Within LAK on r2SCAN geometries, a Zn atom (bonded to 4 O; 2.46 Å from the defect) at interstitial H (charge -1; as H on metal; nearest metals Zn at 1.6 Å, Zn at 1.8 Å, Zn at 1.8 Å, Zn at 2.5 Å and Zn at 3.3 Å) in In-Zn-O in the amorphous phase (In:Zn at. ratio 1:3) (remark: such values missed their lab check; a learned potential made the glass; usually not the lowest form at this charge) is found to have a ⁶⁷Zn C_Q of -12.3 MHz.
Within ωB97M-V//ωB97X-D3(BJ), the reaction Ga(OAc)(g) + e⁻ → Ga(g) + OAc⁺(g, rearranged) + 2e⁻ (remark: not checked against measurements) is found to have a thermodynamic energy threshold E_thr at 0 K of 12.36 eV.
A Ga atom (bonded to 4 O; 2.99 Å from the defect) at interstitial H (charge +1; as a hydroxyl; nearest metals Ga at 2.5 Å, Zn at 2.5 Å, Zn at 2.7 Å, Ga at 2.8 Å and Ga at 3.0 Å) in InGaZnO4 in the amorphous phase was studied in HSE06 on r2SCAN geometries (remark: such values missed their lab check; a learned potential made the glass; includes a lasting rearrangement of the glass), where its NQCC C_Q for Ga-71 equals 18.9 MHz.
The reaction O-H* + GeH4 → O-GeH3* + H2 on amorphous Al2O3 with 7.2 OH per nm² (1.11 nm² cell, gas at 10 Pa) was studied in transition-state theory on HSE06-D3(BJ)//r2SCAN+rVV10 (remark: r2SCAN+rVV10 missed its lab check on sticking probabilities; a higher saddle may lie on the way; a lower path may exist; one patch of a glass that a learned potential made; other bonds change too; the slab has a lower form), where its log10 of the reverse rate constant in s⁻¹ at 250 °C equals -4.8 and its log10 of the reaction probability at 250 °C equals -15.5.
clean p(2×2) Si(100) with tilted (buckled) surface dimers and adsorbed MoCl5 (coverage 0.85 per nm², reacted: split into MoCl3 (on Si) and 2 × Cl (on Si), 2 Mo-Cl bonds opened) was studied in ωB97M-V//r2SCAN+rVV10 (remark: the same calculation in r2SCAN+rVV10 missed its lab check; other products may be lower), where its E_ads for reactive adsorption from the gas phase (negative if exothermic) equals -6.18 eV.
ferroelectric ZrO2 (space group Pca2_1) with aluminum on 12.5% of the cation sites filling contiguous a-normal cation layers in succession and compensated by vacancies on 3.12% of the oxygen sites (mechanically free, Zr28Al4O62 cell, monodomain, long axis as 1, polarization as 3, sign of P taken from the fluorite reference) was studied in r2SCAN+rVV10 (remark: the polar phase is strongly distorted), where its frozen-ion piezoelectric stress coefficient e33 equals 0.45 C m⁻², its internal-relaxation part of the piezoelectric stress coefficient e33 equals -1.97 C m⁻² and its C33 at fixed internal atomic coordinates equals 439 GPa.
Within r2SCAN+rVV10 with PBEsol's Born charges and ε∞, a superlattice of alternating (111) layers of perovskite SrTiO3 and BaZrO3 (3 and 1 cation planes in turn, stress-free, space group R3, pseudocubic axes a ≤ b ≤ c, single domain at 0 K and fixed strain) (remark: this method missed its lab check; functionals disagree on how polar it is; the cell is polar, so this may be a frozen ferroelectric's response; omits the quantum motion that keeps real SrTiO3 non-polar) is found to have a mean zero-frequency dielectric permittivity ε(0) of 485, a static permittivity ε⊥ perpendicular to the layers of 214, a static dielectric tensor component εaa of 510, a static permittivity εb of 460 and a c-axis static dielectric constant of 484.
Within ωB97M-V/SMD//B3LYP-D4 with no outer waters, the [Sc(OH)4(H2O)2]⁻ anion in water (S = 0 state in a distorted octahedral environment) is found to have a smallest Sc–O(hydroxide) Wiberg bond index (WBI) of 0.52, a highest WBI among the Sc–OH bonds of 0.72 and a Wiberg bond index (WBI) of the Sc–water bond of 0.19.
The point defect Al(Si) in Si2N2O (Cmc21) (charge 0, spin 1/2, about C1 symmetry, nucleus: O with 1 Si at 1.59 Å and 1 Al at 1.69 Å, 2.88 Å from the atom with the most spin) was studied in r2SCAN on HSE06 geometries, where its ¹⁷O quadrupole coupling constant equals -2.99 MHz and its spin density integrated over the atom's Voronoi cell equals 0.023 electrons.
Within PBEsol ΔSCF on HSE06 geometries, an O atom (bonded to 2 Si at 1.65 to 1.66 Å with an angle of 148°; 1.7 Å from the defect's centre; 0.1 Å into the Si0.75Ge0.25 from the Si0.75Ge0.25/SiO2 interface at the channel's upper face) at a Si dangling bond (backed by one Ge, one O and one Si) (charge 0; spin moment 1 μB; 0.6 Å into the Si0.75Ge0.25 from the Si0.75Ge0.25/SiO2 interface at the channel's upper face) in a stack of HfO2/SiO2/Si0.75Ge0.25(001) (channel strained to Si) (remark: atoms' shifts narrowly missed their lab check; one small model of the interface; the alloy is an ordered stand-in; the mean of any spin-split line) is found to have an O 1s chemical shift relative to the same atom in the absence of the defect of -0.15 eV.
cyclo[CCH2CH2CHCHCH2CHCH]* + O* → cyclo[CCCH2CH2CHCHCH2CH]* + OH* on Rh(211) was studied in harmonic transition-state theory on RPBE//rev-vdW-DF2, where its base-10 logarithm of the per-site forward rate constant in s⁻¹ at 200 °C and unit coverages equals -2.6, its base-10 logarithm of the per-site forward rate constant in s⁻¹ at 300 °C and unit coverages equals 0.1, its base-10 logarithm of the per-site forward rate constant in s⁻¹ at 400 °C and unit coverages equals 2.1 and its log10 kb (s⁻¹ per site, unit coverages) at 300 °C equals -0.8.
A C atom (in C5H7CuO2; bonded to 3 H and C; C-C 1.50 Å) of the adsorbed product of the step Cu(acac)2 → Cu(acac)* + acac* on pristine Ru(0001) (adsorption density 0.99 nm⁻²) was studied in PBEsol ΔSCF on r2SCAN+rVV10 geometries (remark: its lab check passed, but had no case like this; the product may have lower forms), where its binding energy of the C 1s photoemission line (zero at the Fermi level, calibrated using one measured line) equals 284.88 eV.
Within ωB97M-V//r2SCAN+rVV10, tetrakis(dimethylamido)zirconium adsorbed on a full inhibitor layer of (dimethylamino)trimethylsilane (bound by SiMe3(NMe2) + H* → SiC3H9* + C2H7N; 3.0 per nm²) on m-ZrO2(-111) hydroxylated with 4.5 bridging OH nm⁻² (1.33 nm² supercell) (remark: not checked against measurements) is found to have an E_ads of the molecule (negative = bound) of -0.80 eV.
gaseous GeMe3(OiPr) (name: isopropoxytrimethylgermane) was studied in ωB97M-V//ωB97X-D3(BJ), where its energy change of the cation on relaxation from the neutral geometry equals -0.43 eV.
Within RPBE-D3(0) on r2SCAN+rVV10 geometries, one Br atom on free-standing monolayer 1H-WS2 with one S vacancy in the upper face (where it lands from above) is found to have a total spin moment Ms of 1 Bohr magnetons.
the gas-phase reaction Ir(MeCp)(chd) + H2O → Ir(OH)(chd) + MeCpH (chd: 1,3-cyclohexadiene) was studied in transition-state theory on ωB97M(2)//PBE0-D3(BJ) (remark: not checked against measurements; the saddle lies below the separated products; the barrier from the reactants' complex may be much higher), where its log10 of the pseudo-first-order rate coefficient (s⁻¹) at 200 °C under 100 Pa of the co-reactant equals -16.7, its log10 of the pseudo-first-order rate coefficient (s⁻¹) at 300 °C under 100 Pa of the co-reactant equals -13.4 and its log10 of the pseudo-first-order rate coefficient (s⁻¹) at 400 °C under 100 Pa of the co-reactant equals -11.1.
An O atom (bonded to 2 In, 1 Ga and 1 Zn at 1.91 to 2.54 Å) in amorphous In-Ga-Zn-O (In:Ga:Zn = 2:2:1) (no defects, quench #3) was studied in HSE06 on r2SCAN geometries (remark: such values missed their lab check; a learned potential made the glass), where its ¹⁷O QCC (C_Q) equals 3.96 MHz.
the transition state of the gas-phase ligand exchange Ir(acac)(CO)2 + SiH2I2 → IrI(CO)2 + SiH2IOC(CH3)(CHC(CH3)(O)) (singlet path, step 2 of 2; acac: acetylacetonate) was studied in ωB97X-D3(BJ), where its magnitude of the imaginary wavenumber equals 117 1/cm and its Hirshfeld fragment charge (first reactant) equals 0.09 e.
A C atom (in C8H21N2Si; bonded to N and 3 C; C-N 1.48 Å, C-C 1.52 to 1.53 Å) of reacted SiH2(NHtBu)2 (split into C8H21N2Si (on Co and Si) and H (on Co and Si)) on bare CoSi2(111) slab whose topmost trilayer is Si–Co–Si (adsorption density 0.91 nm⁻²) was studied in PBEsol ΔSCF on r2SCAN+rVV10 geometries (remark: not checked against measurements; other products may be lower; the hole is probably overscreened in this small cell; a charge-transfer final state, so the main line may lie higher), where its core-level C 1s binding-energy shift (relative to C bonded to N and 3 C in gaseous SiH2(NHtBu)2, after adding the adsorbate-free surface's work function) equals -0.03 eV.
Within rev-vdW-DF2, an ordered monolayer of the alkyne C20H38 (R-C≡CH → RCC* + ½ H2, R = octadecyl) on bare Mo(110) (4.09 molecules per nm², 2 per cell) (remark: this kind of calculation missed its lab check; such tilts were far too large) is found to have a tail tilt ⟨θ⟩ from the surface normal of 41.5 deg.
gaseous SiH2(NiPr2)⁻ (singlet, anion of: (diisopropylamido)dihydridosilicon) was studied in ωB97X-D3(BJ), where its shortest centre–ligand Si–H bond distance equals 1.545 Å, its longest center-to-ligand Si–H distance equals 1.559 Å, its silicon–nitrogen distance equals 1.819 Å, its H–Si–H angle equals 94 deg, its min ∠H-Si-N equals 97 deg and its max. bond angle H-Si-N equals 100 deg.
[Ag(OH)(H2O)](aq) (linear complex, total spin 0) was studied in ωB97M-V/SMD//B3LYP-D4 with no outer waters, where its ε_HOMO equals -9.426 eV, its ε_LUMO (orbital may be diffuse) equals 0.461 eV, its ΔE_solv (continuum model) equals -113.9 kJ/mol and its dipole moment equals 10.63 D.
Within RPBE at r2SCAN's lattice, the (V(Zr)–H(i)) defect complex in HfZrO4 (Pc) (polar o-phase, Hf/Zr on alternating (001) planes, q = -3, defect point group C1) is found to have a H-O bond distance at the defect site of 0.972 Å and a H···A distance (A = nearest acceptor faced by the defect H, here O) of 2.361 Å.
Within r²SCAN, the (V(O)–H(i)) defect complex in monoclinic HfO2 (charge -2, at a 4-fold site of O, C1 symmetry, local vibrational mode: the 3rd highest of 3) (remark: may lie within the host's longitudinal optical band) is found to have a change in harmonic vibrational frequency on ¹⁸O labelling of one ¹⁶O lying 2.23 Å from the H of the defect of -6.9 1/cm.